With r2SCAN meta-GGA, we obtain for an isolated 2.34 nm thick (001) slab of titanium disilicide in Fddd, No. 70 (a < b < c setting, 11 atomic planes, 300 K, I ∥ [1-10], atomic-sphere projection) a fraction of the ballistic conductance carried by layer 7 from the top (Ti/Si) of 8.7 %, a fraction of the ballistic conductance carried by layer 8 from the top (Ti/Si) of 8.1 %, a fraction of the ballistic conductance carried by layer 9 from the top (Ti/Si) of 8.5 %, a fraction of the ballistic conductance carried by layer 10 from the top (Ti/Si) of 8.5 % and a fraction of the ballistic conductance carried by layer 11 from the top (Ti/Si) of 13.7 %. With r2SCAN with HSE06 band edges, we obtain for Zn_{i} in rhombohedral yttrium oxide fluoride in R-3m, No. 166 (growth conditions chosen to minimise the dopant's formation energy, Zn chemical potential 0 eV referenced to the element) (remark: a lower state may be missing; not checked against measurements) a defect formation energy of the +2 charge state for E_F at the valence band edge of -3.66 eV, a defect formation energy of the +1 charge state for E_F at the valence band edge of 1.18 eV, a defect formation energy of the 0 charge state for E_F at the valence band edge of 5.35 eV and a formation energy ΔE_f with the Fermi level at the center of the bandgap of 2.98 eV. Calculations on an O atom (bonded to 2 In, 1 Ga and 1 Zn; 2.91 Å from the defect) at an O vacancy (charge 0; the missing O was bonded to 1 In and 3 Zn; nearest metals Zn at 1.7 Å, Zn at 1.9 Å, In at 2.0 Å, Zn at 2.5 Å and Ga at 3.5 Å) in amorphous-phase InGaZnO4 with r2SCAN meta-GGA (remark: not checked against measurements; a learned potential made the glass; it may ionize in a larger cell; with the core hole its sign may differ) yield an initial-state O 1s core-level binding energy shift relative to the O average in the defect-free film of -0.03 eV and an O 1s binding energy shift without final-state effects, relative to the same atom in the absence of the defect of -0.11 eV. Calculations on interfacial Ni in the Cu(111)/N-TaN(0001) coincidence interface (N-terminated TaN, WC structure type) (A = 0.66 nm² per solute, coincidence lattice of 4:3 surface meshes, azimuthal rotation 30°, TaN strained by -0.6% and -0.6%) with r2SCAN meta-GGA (remark: not checked against measurements; an idealized interface, with no sites tried inside the TaN; the fracture surfaces are metastable) yield a solute segregation energy to the free Cu fracture surface relative to a substitutional site in bulk Cu (negative if bound) of 0.03 eV. Calculations on the reaction N-H* + Si3H8 → N-SiH2(SiH3)* + SiH4 on a-Si2N2O (NH2: 1.7 nm⁻², OH: 3.4 nm⁻², NH: 3.4 nm⁻²) (1.18 nm² supercell, gas pressure 10 Pa) with transition-state theory on HSE06-D3(BJ)//r2SCAN+rVV10 (remark: r2SCAN+rVV10 missed its lab check on sticking probabilities; its edge-sharing tetrahedra may be unusually reactive; one patch of a glass that a learned potential made; the slab has a lower form; with estimated vibrations) yield a base-10 logarithm of the unimolecular rate constant from the adsorbed state in s⁻¹ at 250 °C of -3.8. With DFT (PBEsol), we obtain for the B step edge (close-packed, triangular microfacet) on the (111) face of copper in Fm-3m, No. 225 (unreconstructed monolayer-high step modeled by a (331) vicinal slab with 5.1 Å terraces, at the Cu site having 11 neighbors within a radius of 3.03 Å) an outward displacement from the bulk position normal to the vicinal surface of 0.01 Å, a mean signed deviation of bond lengths from their bulk values of -0.4 % and an occupied d-band center relative to the Fermi level of -2.83 eV. Calculations on the gas-phase dissociative ionization e⁻ + BMe → B⁺ + CH3 + 2 e⁻ with PBE0-D3(BJ)//ωB97X-D3(BJ) (remark: not checked against measurements) yield a thermochemical onset at 0 K of 12.56 eV. Calculations on an O atom (neighbours Ga at 1.81 Å (which has 4 O), Zn at 1.93 Å (4 O), In at 2.12 Å (6 O)) in amorphous In-Ga-Zn oxide (In:Ga:Zn = 2:1:1) (defect-free, quenched sample 4, rearranged to a lower form, 1 eV broadening, energy scale calibrated to ZnO's measured peak) with r2SCAN with half a core hole (remark: such values missed their lab check; a learned potential made the glass) yield an O K-edge absorption threshold (taken at a cross-section of 0.25 Mb) of 532.10 eV, an O K-edge XAS centroid (528–548 eV) of 538.73 eV and a photon energy hν of the single maximum in the O K-edge photoabsorption cross-section of 534.9 eV. Calculations on pseudomorphic Co on clean TaC(100) with r2SCAN+rVV10 (remark: this method missed its lab check on wetting; the reference is hcp Co, though this method puts fcc lower) yield an incremental formation energy per atom of layer 1 vs. unstrained bulk metal (negative values indicate wetting) of 1.12 eV, a ΔE per atom for adding monolayer 2 from unstrained bulk metal of -0.33 eV, a ΔE per atom for adding monolayer 3 from unstrained bulk metal of 0.22 eV and a first-monolayer wetting energy per unit area relative to the bulk metal (negative = wetting) of 1.81 J/m2. Calculations on the gas-phase DI process e⁻ + YCl3(NH3) → 2e⁻ + YCl3⁺ + NH3 with ωB97M-V//ωB97X-D3(BJ) (remark: not checked against measurements) yield a thermochemical onset at 0 K of 12.07 eV. With a mean-field microkinetic model on r2SCAN+rVV10//rev-vdW-DF2 (worse than guessing on published processes), we obtain for two-step thermal ALD of rhodium on Rh(111) (Rh(EtCp)(1,5-COD) dose, then N2O dose) (doses: 10 Pa for 2 s then 100 Pa for 10 s, with 5 s purges, cod: 1,5-cyclooctadiene) (remark: this model missed its lab check; the model has no sink for the precursor's carbon, so any that stays limits growth; the slab's lower magnetic state isn't used; self-limited growth, with solid C favoured) a net growth per cycle of rhodium at a deposition temperature of 300 °C of 1.1 atoms/nm². Calculations on the Vac_{Al}-N_{O} complex in alpha-aluminum(III) oxide (charge -3, spin 1/2, about C1 symmetry, nucleus: N with 3 Al at 1.82 to 1.89 Å, part of the defect and with the most spin) with HSE06 hybrid DFT yield an a_iso(¹⁴N) of 22.8 MHz, a nitrogen-14 anisotropic hyperfine parameter (A∥ − a)/2 of 40.0 MHz, a ¹⁴N nuclear quadrupole coupling constant of 6.15 MHz, an EFG asymmetry (V_xx − V_yy)/V_zz of 0.14, a spin-up minus spin-down electron count in the atom's Voronoi cell of 0.872 electrons and a site-projected net spin of s character (PAW sphere) of 0.019 electrons.